{"formula": "SiBrI₃* on Si-terminated NbSi₂(101̄2)", "xc": "optB88-vdW//rev-vdW-DF2", "remark": "the same calculation in rev-vdW-DF2 missed its lab check", "ΔE_ads (negative for stable adsorption) [eV]": -0.93, "formation energy with HBr(g), SiH₄(g), HI(g) and H₂(g) as reference species [eV]": -3.75}